DFT results

Q: What does HSE06 on r²SCAN geometries give for a Zn atom (neighbours O at 1.93, 2.01 and 2.02 Å; H at 1.65 Å; nearest metal Zn at 2.98 Å; 1.65 Å from the defect) at an O vacancy holding one H (charge +1; as H on metal; the missing O was bonded to 1 In and 2 Zn; nearest metals Zn at 1.8 Å, In at 2.2 Å, Zn at 2.3 Å, In at 2.8 Å and Ga at 3.1 Å) in amorphous InGaZnO4 (cooled at 270 K/ps) (remark: such values missed their lab check; a learned potential made the glass; includes a lasting rearrangement of the glass)?
A: The quadrupole coupling C_Q of ⁶⁷Zn is -14.0 MHz and the field-gradient asymmetry η is 0.71.

Task: estimate the PBE0-D3(BJ)//ωB97X-D3(BJ) result for the gas-phase dissociative electron attachment e⁻ + InMe(acac) → InMe + acac⁻ (acac: acetylacetonato) (remark: not checked against measurements).
Answer: thermochemical threshold energy at 0 K -0.31 eV

Q: What does r²SCAN give for rock salt AlN with Ca on 8.33% of the cation sites and Ti on 8.33% of the cation sites (stress-free, one quasi-random Al40Ca4Ti4N48 cell) (remark: not checked against measurements)?
A: The lattice constant a is 4.140 Å.

Q: What does ωB97M-V//r²SCAN+rVV10 give for the reaction RuCpEt(CO)2 → Ru(C5H5)Et(CO)* + CO (RuCpEt(CO)2 = dicarbonyl(cyclopentadienyl)(ethyl)ruthenium) at a full inhibitor layer of (dimethylamino)trimethylsilane (bound by SiMe3(NMe2) + H* → SiC3H9* + C2H7N; 2.8 per nm²) on amorphous SiO₂ with 4.1 OH/nm² (surface cell area 1.45 nm²) (remark: not checked against measurements; from a constrained structure, not a true saddle; one patch of a glass that a learned potential made; the slab has a lower form)?
A: The transition-state energy (relative to the separated reactants) is 3.64 eV, the activation barrier (from the adsorbed state) is 4.35 eV and the shift of the transition-state energy by the inhibitor (inhibited less uninhibited surface, each at its best site) is 2.53 eV.

Q: What does r²SCAN give for Al,Ti-codoped t-ZrO₂ (P42/nmc) with 12.5% Al and 6.25% Ti on the cation sublattice and 3.12% of O sites vacant for charge compensation (unstressed, disorder represented by a single Zr₂₆Al₄Ti₂O₆₂ quasirandom cell) (remark: not checked against measurements; the tetragonal cell is distorted, and is tetragonal only on average)?
A: The mean optical permittivity is 4.77.

Task: estimate the r²SCAN result for an In atom (bonded to 6 O; 3.88 Å from the defect) at an O vacancy holding one H (charge -1; as H on metal; the missing O was bonded to 3 Ga; nearest metals Ga at 1.8 Å, Ga at 1.9 Å, Ga at 2.2 Å, Ga at 3.3 Å and Ga at 3.9 Å) in amorphous InGaO_x (In/Ga = 1/5) (remark: such values missed their lab check, which had only other elements; a learned potential made the glass; metals trap two of the electrons, and in HSE06 such forms are almost never as stable as charge +1).
Answer: quadrupole coupling C_Q of ¹¹⁵In 138 MHz and field-gradient asymmetry η 0.43

Task: estimate the r²SCAN result for grain-boundary H in bcc W, S3 (111)[11̄0] symmetric tilt boundary (most stable interstitial site, solute coverage of 1 atom per 0.70 nm²) (remark: this method missed its lab check).
Answer: segregation energy from an interstitial site in bulk W (negative if bound) -1.18 eV

Task: estimate the harmonic transition-state theory on rev-vdW-DF2 result for CH₂CCHCCH₂(a) → CH₂CCHCCH(a) + H(a) on the Al-terminated (100) face of RuAl (remark: this method missed its lab check on barriers).
Answer: log10 of the forward rate constant in s⁻¹ (200 °C) 3.6, log10 of the forward rate constant in s⁻¹ (300 °C) 5.1, log10 of the forward rate constant in s⁻¹ (400 °C) 6.1 and log10 of the backward rate constant in s⁻¹ (300 °C, per site at unit coverages) 6.5

Q: What does transition-state theory on optB88-vdW//r²SCAN+rVV10 give for MoO2Cl2 adsorbed on a full inhibitor layer of ethanol (bound by EtOH → C2H5O* + ½ H2; 5.4 per nm²) on clean (0001) surface of cobalt (10 Pa gas pressure, 1.47 nm² cell) (remark: not checked against measurements; it binds more strongly between the inhibitors; rates may be too high at low temperature; the adsorbed precursor is ionized, so this holds only at about one per cell; with estimated vibrations)?
A: The log10 of the equilibrium fractional coverage by the intact molecule, ignoring reactions (400 °C) is -6.9.

Task: estimate the rev-vdW-DF2//r²SCAN+rVV10 result for the etch step (*Si)3SiH + HF(g) → (*Si)3SiF + H2(g) (HF replacing H) on Si(111):H with one H per top Si (1.15 nm² supercell) (remark: not checked against measurements).
Answer: adsorption energy before reaction (negative if bound) -0.13 eV, reaction energy (from the separated reactants to the separated products) -0.98 eV, reaction energy (from the separated reactants to the adsorbed products, before desorption) -1.03 eV and desorption energy of the gaseous product 0.05 eV

Task: estimate the PBEsol on r²SCAN+rVV10 geometries result for Ga on the Al site at the 180° domain boundary on the (213̄0) plane in wurtzite AlN (IDB* domain wall, kink-to-kink distance 2½ cells, step carried by the kinks already present, charge state q = 0, planar defect density of 1 per 82 Å² of wall) (remark: not checked against measurements).
Answer: barrier for the wall to step through the defect (easier direction) 0.944 eV, barrier for the wall to step through the defect (harder direction) 0.945 eV, highest overall climb for the wall to pass the defect (easier direction) 1.040 eV, highest overall climb for the wall to pass the defect (harder direction) 1.041 eV and barrier for the same area of wall without the defect 0.940 eV

Q: What does r²SCAN + T-matrix and Boltzmann transport give for Hf on C's site in 4H-SiC [P63mc] (4H polytype, hexagonal (h) C site, neutral, Hf relaxed off the site, like an interstitial beside a vacancy, averaged over directions) (remark: this method missed its lab check)?
A: The lattice thermal conductivity at 300 K (1e17 defects/cm³) is 424 W/(m K), the lattice thermal conductivity at 300 K (1e18 defects/cm³) is 389 W/(m K), the lattice thermal conductivity at 300 K (1e19 defects/cm³) is 262 W/(m K) and the lattice thermal conductivity at 300 K (1e20 defects/cm³) is 98.4 W/(m K).

Task: estimate the HSE06 on r²SCAN geometries result for an O atom (bonded to 2 Ga and 1 Zn; 3.21 Å from the defect) at interstitial H (charge +1; as a hydroxyl; nearest metals Ga at 2.4 Å, Ga at 2.4 Å, Ga at 2.9 Å, Ga at 3.1 Å and Ga at 3.7 Å) in amorphous GaZnO_x (Ga/Zn = 1/1) (remark: such values missed their lab check; a learned potential made the glass).
Answer: quadrupole coupling C_Q of ¹⁷O 6.34 MHz

Q: What does transition-state theory on optB88-vdW//r²SCAN+rVV10 give for tricarbonyl(trimethylenemethane)ruthenium adsorbed on a full inhibitor layer of butylphosphonic acid (bound by BuPO3H2 + OH* → PC4H10O3* + H2O; 3.4 per nm²) on amorphous TiO₂ with 4.1 OH/nm² (surface cell area 1.46 nm²) (remark: not checked against measurements; one patch of a glass that a learned potential made; with estimated vibrations)?
A: The Arrhenius activation energy of molecular desorption (250 °C) is 0.84 eV, the log10 of the rate constant of molecular desorption in s⁻¹ (150 °C) is 7.6, the log10 of the rate constant of molecular desorption in s⁻¹ (250 °C) is 9.5 and the log10 of the rate constant of molecular desorption in s⁻¹ (350 °C) is 10.8.

Task: estimate the r²SCAN ΔSCF on r²SCAN+rVV10 geometries result for a surface Zn atom (bonded to 3 O, and to O of the adsorbate; 0.1 Å below the adsorbate-free surface's top heavy atom) beside the adsorbed product of the step MoO2Cl2 → MoO2Cl* + Cl* on clean (101̄0) surface of wurtzite ZnO (coverage = 0.75/nm2) (remark: its lab check passed, but had no case like this; its calibration, in a metal, may not carry over; the product may have lower forms).
Answer: core-level Zn 2p3/2 binding energy (from the vacuum level of the adsorbate-free surface, calibrated to one measured line) 1026.30 eV

Q: What does ωB97M-V/C-PCM//B3LYP-D4 give for In–As bond oxidation in In(OH)₂(H₂O)-AsH₂ (InAs model cluster) by aqueous HO₂⁻ (stepwise oxidative pathway, 1 M etchant, 3 added explicit waters) (remark: this method missed its lab check; the change with temperature is unreliable; probably too high, as this functional overestimates saddles with a long O-O bond; the metal has fewer neighbors than in many solids, so may react far more easily than its film; the metal may hold too few waters; ωB97M-V's barriers on metals are below measured ones)?
A: The log10 of the Eyring rate per bond in s⁻¹ (80 °C, 1 mol/L of etchant) is -4.6.

Task: estimate the LDA result for Al,Gd-codoped polar orthorhombic (Pca2_1) ZrO₂ with Al on 6.25% and Gd on 6.25% of the cation sites and compensating vacancies on 3.12% of the O sites (fully relaxed, one Zr₂₈Al₂Gd₂O₆₂ special quasirandom structure (SQS), single-domain, x_1 along the long axis and x_3 along P, with P referenced to fluorite) (remark: not checked against measurements; a more distorted form of the stress-free polar phase is lower).
Answer: elastic constant C44 71 GPa, elastic constant C55 58 GPa and elastic constant C66 102 GPa

Q: What does rev-vdW-DF2 give for Ru(CH₃)(CO)* → Ru(CH₃)* + CO* on Ru(0001) (remark: this method puts whole depositions too far uphill)?
A: The reaction energy (each species adsorbed separately) is -0.11 eV.

Q: What does r²SCAN-D4//ωB97X-D3(BJ) give for the gas-phase dissociative ionization e⁻ + Ir(MeCp)(cod) → Ir(cod)⁺ + MeCp + 2 e⁻ (cod: 1,5-cyclooctadiene) (remark: not checked against measurements)?
A: The thermochemical threshold energy at 0 K is 10.55 eV.

Q: What does r²SCAN+rVV10//rev-vdW-DF2 give for bond cleavage in MoO₂(NH₃)Cl* yielding MoO₂(NH₃)* and Cl* on the Mo/N-terminated (001) facet of β-phase Mo₂N (remark: this method puts whole depositions too far uphill)?
A: The reaction energy (each species adsorbed separately) is -0.33 eV.

Task: estimate the RPBE ΔSCF on r²SCAN+rVV10 geometries result for a Si atom (bonded to 3 C and N) of intact adsorbed SiMe3(NMe2) on clean NiSi(010) slab (Miller indices referred to the Pnma cell with b shortest) (coverage = 0.89/nm2) (remark: not checked against measurements; the thin slab distorts; the surface is metastable, as it has a lower form; the hole is probably overscreened in this small cell).
Answer: core-level Si 2p3/2 binding-energy shift (relative to Si bonded to N and 3 C in gaseous SiMe3(NMe2), after adding the adsorbate-free surface's work function) 0.47 eV

Task: estimate the r²SCAN result for interstitial O solute at the Σ9 symmetric tilt grain boundary with boundary plane (221) and tilt axis [11̄0] in the CsCl-type phase of NiAl (segregant areal density 1.35 nm^-2) (remark: not checked against measurements; a lower structure may exist).
Answer: segregation energy from the same sort of site in bulk NiAl (negative if bound) (most stable site) -2.00 eV

Task: estimate the TASK result for a C vacancy near the interface of SiO2 on 4H-SiC(11-20) (in 4H-SiC, 5.3 Å from interface 2, site coordinated by 4 Si) (remark: one site in one model; the same calculation in HSE06 missed its lab check).
Answer: effective correlation energy U (charge +1) 0.03 eV, effective correlation energy U (charge 0) 1.29 eV and effective correlation energy U (charge -1) -0.26 eV

Task: estimate the ωB97M-V/C-PCM//B3LYP-D4 result for the wet-etch reaction in which aqueous HF₂⁻ breaks the Si-Si bond of silicon modeled as a SiHF₂-SiH₃ cluster (3 additional explicit water molecules, 1 M etchant, associative mechanism) (remark: this method missed its lab check).
Answer: Gibbs energy of the third intermediate relative to the separated reactants (with the bond broken and a new group on the center, 25 °C) 31.0 kJ/mol and Gibbs energy of the product complex relative to the separated reactants (25 °C) -144.1 kJ/mol

Task: estimate the r²SCAN result for a free-standing 0.67 nm thick (110) film of Rh [Fm-3m] (5 atomic layers) (remark: magnetic here, unlike the bulk, perhaps spuriously; functionals differ widely on its moments).
Answer: largest atomic magnetic moment 0.71 μB, lowest atomic magnetic moment (negative if opposed to the largest) 0.06 μB and net sum of the atomic magnetic moments (per 5-atom cell) 2.54 μB

Task: estimate the r²SCAN on r²SCAN+rVV10 geometries result for the reaction Si-O + H2 → Si-H + H-O of one molecule with one Si-O bond in amorphous phase of HfSiO₄ (averaged over 3 representative bonds) (remark: barely checked against measurements; a learned potential made the glass; probably about 0.2 eV too low, to judge by coupled cluster on molecules; the search is unsure in glasses with a metal; at some sites the attacked bond doesn't fully break; at some sites a higher saddle may lie on the way).
Answer: transition-state energy (relative to the free gas and the empty glass) 2.69 eV and activation barrier (from the molecule's lowest state beside the bond) 2.65 eV

Q: What does r²SCAN+rVV10 give for a free-standing (112) film of 8 cation layers cut from tetragonal (P42/nmc) HfO2 (indexed on a 3.6 × 3.6 × 5.2 Å cell, at -3% biaxial strain, bare) (remark: not checked against measurements; it may have no barrier to the lower form; only metastable)?
A: The mean cation Bader charge in cation layer 1 (counted from the surface, mean of both faces) is 2.61 e, the mean cation Bader charge in cation layer 2 (counted from the surface, mean of both faces) is 2.62 e, the mean cation Bader charge in cation layer 3 (counted from the surface, mean of both faces) is 2.67 e and the mean cation Bader charge in cation layer 4 (counted from the surface, mean of both faces) is 2.65 e.

Task: estimate the LAK on r²SCAN geometries result for an O vacancy holding one H (charge 0; as H on metal; the missing O was bonded to 3 In and 1 Ga; nearest metals In at 2.0 Å, Ga at 2.1 Å, In at 2.2 Å, In at 2.3 Å and Zn at 3.2 Å) in amorphous oxide with a metal composition of In:Ga:Zn = 3:1:2 (remark: not checked against measurements; a learned potential made the glass; it may ionize in a larger cell; this form is never the stable one in HSE06).
Answer: standard deviation of the whole ESR pattern from In, Ga and H hyperfine splittings 314.7 mT, standard deviation of the whole ESR pattern from In, Ga and H hyperfine splittings (without the nucleus that adds most) 207.8 mT and participation ratio of the spin (as a share of a cell of about 170 atoms) 0.055

Q: What does r²SCAN + one-dimensional multiphonon theory with HSE06 coupling give for the Hg_Si defect in zinc-blende GeSi (ordered alloy, total magnetic moment 1 μB for q = -1 and 0 μB for q = -2) (remark: the carrier changes its orbital on the way; less sure for a partly filled level; a real capture probably passes through an excited state; other routes probably dominate; such values missed their lab check badly, and real capture can be far faster)?
A: The direct multiphonon capture cross-section at 300 K (electron capture at charge -1) is 2e-20 cm².

Task: estimate the r²SCAN ΔSCF on r²SCAN+rVV10 geometries result for an O atom (bonded to C, and to Ga of the surface) of intact adsorbed acetic acid on clean (110)-oriented GaAs surface (coverage = 0.74/nm2) (remark: not checked against measurements; less sure, as electrons probably drifted into a level that the hole pulls down).
Answer: core-level O 1s binding-energy shift (relative to O bonded to C in gaseous AcOH) -0.29 eV and final-state (screening) part of the O 1s shift (relative to O bonded to C in gaseous AcOH) -2.30 eV

Task: estimate the r²SCAN result for the O-site N dopant in amorphous InGaZnO (In/Ga/Zn = 1/4/1) (O site originally coordinated by three Ga at 1.83, 1.92 and 2.15 Å, Fermi level at the CBM, relative to ½N₂ and ½O₂) (remark: a learned potential made the glass; not checked against measurements, and a related check on crystals missed; one site in one model).
Answer: formation energy (charge -1) 3.57 eV

Task: estimate the transition-state theory on rev-vdW-DF2//r²SCAN+rVV10 result for the reaction O-[C4H12NSi]* + Hf(NMe2)4 → O-Hf(NMe2)3* + [C4H12NSi]NMe2 (Hf(NMe2)4 = tetrakis(dimethylamido)hafnium) at a full inhibitor layer of bis(dimethylamino)dimethylsilane (bound by SiMe2(NMe2)2 + H* → SiC4H12N* + C2H7N; 2.0 per nm²) on beta-Si₃N₄ (0001) with 6.0 OH and 6.0 NH groups per nm² (10 Pa gas pressure, 1.50 nm² cell) (remark: not checked against measurements; from a constrained structure, not a true saddle; the final products' energy is unknown; the slab has a lower form; with estimated vibrations).
Answer: log10 of the net rate per site in s⁻¹, ignoring competing reactions (150 °C) -42.9, log10 of the net rate per site in s⁻¹, ignoring competing reactions (250 °C) -35.3 and log10 of the net rate per site in s⁻¹, ignoring competing reactions (350 °C) -30.1